[r2SCAN+rVV10] Ba8As4OF2 [I4/mmm]: avg. Bader charge (Ba) = 1.37 e, avg. Bader charge (As) = -1.92 e, avg. Bader charge (O) = -1.47 e, avg. Bader charge (F) = -0.88 e
[r2SCAN] Sr2Pt2Zn [C2/c]: avg. Bader charge (Sr) = 1.33 e, avg. Bader charge (Pt) = -1.34 e, avg. Bader charge (Zn) = 0.02 e